Computed values

According to rev-vdW-DF2, an ordered monolayer of the carboxylic acid C12H24O2 (R-COOH → RCOO* + H*, R = undecyl, H* on a surface anion) on clean rutile SnO2(110) (2-molecule cell, 3.11 molecules/nm²) (remark: this kind of calculation missed its lab check; sensitive to the slab's thickness) has a monolayer thickness (top atom of the uncoated surface to top atom of the molecules, excluding H) of 9.8 Å. At the rev-vdW-DF2 level, an ordered monolayer of the phosphonic acid C12H27O3P (R-PO(OH)2 → RPO3H* + ½ H2, R = dodecyl) on pristine (0001) facet of Co (1-molecule cell, 4.76 molecules/nm²) (remark: this kind of calculation missed its lab check) shows a monolayer thickness (top atom of the uncoated surface to top atom of the molecules, excluding H) of 17.4 Å. According to rev-vdW-DF2, an ordered monolayer of the sulfonic acid C8H18O3S (R-SO3H → RSO3* + ½ H2, R = octyl) on pristine (111) facet of Rh (1-molecule cell, 3.22 molecules/nm²) (remark: this kind of calculation missed its lab check) has a monolayer thickness (top atom of the uncoated surface to top atom of the molecules, excluding H) of 9.6 Å. According to rev-vdW-DF2, an ordered monolayer of the thiol C6H6S (R-SH → RS* + H*, R = phenyl, H* on a surface anion) on pristine (1-102) face of the α polymorph of Al2O3 (2-molecule cell, 4.11 molecules/nm²) (remark: this kind of calculation missed its lab check) has a monolayer thickness (top atom of the uncoated surface to top atom of the molecules, excluding H) of 5.6 Å. According to rev-vdW-DF2, an ordered monolayer of the carboxylic acid C7H5F9O2 (R-COOH → RCOO* + ½ H2, R = 1H,1H,2H,2H-perfluorohexyl) on pristine (110) facet of W (1-molecule cell, 2.83 molecules/nm²) (remark: this kind of calculation missed its lab check; a carboxylate has bent over, and binds through its carbon too) has a monolayer thickness (top atom of the uncoated surface to top atom of the molecules, excluding H) of 8.2 Å. At the rev-vdW-DF2 level, an ordered monolayer of the thiol C8H18S (R-SH → RS* + H*, R = octyl, H* on a surface anion) on bare tetragonal SrTiO3(001), TiO2-ended (1-molecule cell, 3.3 molecules/nm²) (remark: this kind of calculation missed its lab check) shows a monolayer thickness (top atom of the uncoated surface to top atom of the molecules, excluding H) of 8.6 Å. According to rev-vdW-DF2, an ordered monolayer of the sulfonic acid C4H10O3S (R-SO3H → RSO3* + H*, R = butyl, H* on a surface anion) on clean hexagonal La2O3(0001) (2-molecule cell, 2.99 molecules/nm²) (remark: this kind of calculation missed its lab check; includes a rearrangement of the surface) has a monolayer thickness (top atom of the uncoated surface to top atom of the molecules, excluding H) of 4.9 Å. According to rev-vdW-DF2, an ordered monolayer of the alkyne C6H10 (R-C≡CH → RCC* + ½ H2, R = butyl) on pristine (111) facet of Pt (2-molecule cell, 4.28 molecules/nm²) (remark: this kind of calculation missed its lab check; includes a rearrangement of the surface) has a monolayer thickness (top atom of the uncoated surface to top atom of the molecules, excluding H) of 6.3 Å. According to rev-vdW-DF2, an ordered monolayer of the sulfonic acid C8H18O3S (R-SO3H → RSO3* + ½ H2, R = octyl) on unmodified RuAl (110) surface (1-molecule cell, 3.99 molecules/nm²) (remark: this kind of calculation missed its lab check; r2SCAN+rVV10's magnetism here may be an artefact) has a monolayer thickness (top atom of the uncoated surface to top atom of the molecules, excluding H) of 11.0 Å. According to rev-vdW-DF2, an ordered monolayer of the alcohol C4H10O (R-OH → RO* + ½ H2, R = butyl) on pristine (111) facet of Ir (1-molecule cell, 3.93 molecules/nm²) (remark: this kind of calculation missed its lab check) has a monolayer thickness (top atom of the uncoated surface to top atom of the molecules, excluding H) of 4.9 Å. At the rev-vdW-DF2 level, an ordered monolayer of the aminosilane C14H16F17NSi (O-H* + R-SiMe2(NMe2) → O-SiMe2R* + HNMe2, R = 1H,1H,2H,2H-perfluorodecyl) on Si(111), with one OH on each top Si atom (2-molecule cell, 2.23 molecules/nm²) (remark: this kind of calculation missed its lab check) shows a monolayer thickness (top atom of the uncoated surface to top atom of the molecules, excluding H) of 11.1 Å. At the rev-vdW-DF2 level, an ordered monolayer of the phosphonic acid C6H2F5O3P (R-PO(OH)2 → RPO3H* + ½ H2, R = pentafluorophenyl) on pristine (111) facet of Al (2-molecule cell, 3.63 molecules/nm²) (remark: this kind of calculation missed its lab check) shows a monolayer thickness (top atom of the uncoated surface to top atom of the molecules, excluding H) of 8.1 Å. At the rev-vdW-DF2 level, an ordered monolayer of the phosphonic acid C4H11O3P (R-PO(OH)2 → RPO3H* + H*, R = butyl, H* on a surface anion) on unmodified AlN (10-10) surface (1-molecule cell, 3.24 molecules/nm²) (remark: this kind of calculation missed its lab check; protons moved, so the layer isn't quite the equation's product) shows a monolayer thickness (top atom of the uncoated surface to top atom of the molecules, excluding H) of 5.6 Å. At the rev-vdW-DF2 level, an ordered monolayer of the carboxylic acid C12H22O2 (R-COOH → RCOO* + H*, R = undec-10-enyl, H* on a surface anion) on TiO2 (anatase, (101) surface, no adsorbates) (2-molecule cell, 3.45 molecules/nm²) (remark: this kind of calculation missed its lab check) shows a monolayer thickness (top atom of the uncoated surface to top atom of the molecules, excluding H) of 10.8 Å. At the rev-vdW-DF2 level, an ordered monolayer of the thiol C18H38S (R-SH → RS* + ½ H2, R = octadecyl) on pristine (110) facet of Ta (2-molecule cell, 5.21 molecules/nm²) (remark: this kind of calculation missed its lab check) shows a monolayer thickness (top atom of the uncoated surface to top atom of the molecules, excluding H) of 22.2 Å. According to rev-vdW-DF2, an ordered monolayer of the alkyne C14H26 (R-C≡CH → RCC* + ½ H2, R = dodecyl) on pristine (111) facet of Au (2-molecule cell, 3.92 molecules/nm²) (remark: this kind of calculation missed its lab check; without the herringbone reconstruction) has a monolayer thickness (top atom of the uncoated surface to top atom of the molecules, excluding H) of 12.5 Å. According to rev-vdW-DF2, an ordered monolayer of the thiol C8H18S (R-SH → RS* + H*, R = octyl, H* on a surface anion) on clean β-Ga2O3(010) (2-molecule cell, 2.91 molecules/nm²) (remark: this kind of calculation missed its lab check) has a monolayer thickness (top atom of the uncoated surface to top atom of the molecules, excluding H) of 7.4 Å. According to rev-vdW-DF2, an ordered monolayer of the aminosilane C15H36N2Si (O-H* + R-SiMe2(NMe2) → O-SiMe2R* + HNMe2, R = 11-aminoundecyl) on 4H-SiC (0001) bearing a single OH on each uppermost Si atom (1-molecule cell, 3.05 molecules/nm²) (remark: this kind of calculation missed its lab check; on the hexagonally stacked one of this polytype's two terraces) has a monolayer thickness (top atom of the uncoated surface to top atom of the molecules, excluding H) of 11.9 Å. According to rev-vdW-DF2, an ordered monolayer of the thiol C11H24OS (R-SH → RS* + H*, R = 11-hydroxyundecyl, H* on a surface anion) on uncoated wurtzite-phase ZnO (10-10) (1-molecule cell, 2.98 molecules/nm²) (remark: this kind of calculation missed its lab check) has a monolayer thickness (top atom of the uncoated surface to top atom of the molecules, excluding H) of 9.5 Å. According to rev-vdW-DF2, an ordered monolayer of the thiol C11H25NS (R-SH → RS* + ½ H2, R = 11-aminoundecyl) on bare Ag(111) (5.56 molecules per nm², 2 per cell) (remark: this kind of calculation missed its lab check; without the metal adatoms that real thiolates bind) has a monolayer thickness (top atom of the uncoated surface to top atom of the molecules, excluding H) of 16.8 Å. According to rev-vdW-DF2, an ordered monolayer of the amine C4H11N (R-NH2 → RNH2*, R = butyl) on unmodified RuO2 (110) surface (2-molecule cell, 3.4 molecules/nm²) (remark: this kind of calculation missed its lab check; r2SCAN+rVV10's magnetism here may be an artefact; without spin, though the layer may be magnetic) has a monolayer thickness (top atom of the uncoated surface to top atom of the molecules, excluding H) of 4.1 Å. According to rev-vdW-DF2, an ordered monolayer of the thiol C11H25NS (R-SH → RS* + ½ H2, R = 11-aminoundecyl) on pristine (111) facet of Ni (1-molecule cell, 3.85 molecules/nm²) (remark: this kind of calculation missed its lab check) has a monolayer thickness (top atom of the uncoated surface to top atom of the molecules, excluding H) of 12.0 Å. At the rev-vdW-DF2 level, an ordered monolayer of the phosphonic acid C8H19O3P (R-PO(OH)2 → RPO3H* + ½ H2, R = octyl) on pristine (0001) facet of Ti (1-molecule cell, 4.49 molecules/nm²) (remark: this kind of calculation missed its lab check; r2SCAN+rVV10's magnetism here may be an artefact; without spin, though the layer may be magnetic) shows a monolayer thickness (top atom of the uncoated surface to top atom of the molecules, excluding H) of 11.3 Å. According to rev-vdW-DF2, an ordered monolayer of the alcohol C12H26O (R-OH → RO* + H*, R = dodecyl, H* on a surface anion) on adsorbate-free monoclinic ZrO2(001) surface (2-molecule cell, 2.48 molecules/nm²) (remark: this kind of calculation missed its lab check; includes a rearrangement of the surface) has a monolayer thickness (top atom of the uncoated surface to top atom of the molecules, excluding H) of 7.8 Å. According to rev-vdW-DF2, an ordered monolayer of the thiol C4H10S (R-SH → RS* + ½ H2, R = butyl) on bare ZrN(100) (3.18 molecules per nm², 1 per cell) (remark: this kind of calculation missed its lab check) has a monolayer thickness (top atom of the uncoated surface to top atom of the molecules, excluding H) of 4.6 Å. At the rev-vdW-DF2 level, an ordered monolayer of the thiol C10H5F17S (R-SH → RS* + ½ H2, R = 1H,1H,2H,2H-perfluorodecyl) on unpassivated θ-TaN(0001), Ta-terminated (2-molecule cell, 3.84 molecules/nm²) (remark: this kind of calculation missed its lab check) shows a monolayer thickness (top atom of the uncoated surface to top atom of the molecules, excluding H) of 14.6 Å. At the rev-vdW-DF2 level, an ordered monolayer of the alcohol C4H10O (R-OH → RO* + ½ H2, R = butyl) on bare TiN(100) (4.48 molecules per nm², 2 per cell) (remark: this kind of calculation missed its lab check) shows a monolayer thickness (top atom of the uncoated surface to top atom of the molecules, excluding H) of 5.4 Å. According to rev-vdW-DF2, an ordered monolayer of the silanetriol C7H10O3Si (O-H* + R-Si(OH)3 → O-Si(OH)2R* + H2O, R = benzyl) on β-Si3N4(0001) with surface densities of 6.0 nm⁻² for OH and 6.0 nm⁻² for NH (1-molecule cell, 2 molecules/nm²) (remark: this kind of calculation missed its lab check; the silanes aren't cross-linked) has a monolayer thickness (top atom of the uncoated surface to top atom of the molecules, excluding H) of 4.1 Å. At the rev-vdW-DF2 level, an ordered monolayer of the phosphonic acid C10H6F17O3P (R-PO(OH)2 → RPO3* + H2, R = 1H,1H,2H,2H-perfluorodecyl) on unmodified NiAl (110) surface (1-molecule cell, 2.89 molecules/nm²) (remark: this kind of calculation missed its lab check) shows a monolayer thickness (top atom of the uncoated surface to top atom of the molecules, excluding H) of 12.9 Å. At the rev-vdW-DF2 level, an ordered monolayer of the aminosilane C14H16F17NSi (O-H* + R-SiMe2(NMe2) → O-SiMe2R* + HNMe2, R = 1H,1H,2H,2H-perfluorodecyl) on hydroxylated monoclinic HfO2(001), with 7.6 bridging OH per nm² (2.53 molecules per nm², 2 per cell) (remark: this kind of calculation missed its lab check) shows a monolayer thickness (top atom of the uncoated surface to top atom of the molecules, excluding H) of 12.3 Å. According to rev-vdW-DF2, an ordered monolayer of the silanetriol C4H12O3Si (O-H* + R-Si(OH)3 → O-Si(OH)2R* + H2O, R = butyl) on α-quartz SiO2(10-10) with 7.6 vicinal silanols per nm² (1-molecule cell, 3.82 molecules/nm²) (remark: this kind of calculation missed its lab check; the silanes aren't cross-linked) has a monolayer thickness (top atom of the uncoated surface to top atom of the molecules, excluding H) of 5.4 Å. According to rev-vdW-DF2, an ordered monolayer of the thiol C6H6S (R-SH → RS* + ½ H2, R = phenyl) on pristine (110) facet of Cu (1-molecule cell, 3.72 molecules/nm²) (remark: this kind of calculation missed its lab check; without the metal adatoms that real thiolates bind) has a monolayer thickness (top atom of the uncoated surface to top atom of the molecules, excluding H) of 4.7 Å.